Computed values

interfacial diffusion of S at the Ir(111)/α-quartz SiO2(0001) coincidence interface with O termination, periodic interface cell with 13:4 surface cells, 13.9° between the lattices, SiO2 strain -0.4% × -0.4% by RPBE (remark: the same calculation in r2SCAN missed its lab check; an idealized interface) -> energy of the substitutional S above the most stable state of S there 0.42 eV, energy of the pair of substitutional S and a vacancy on Ir sites above the most stable state of S there 0.00 eV, energy of the S interstitial or interstitialcy above the most stable state of S there 0.21 eV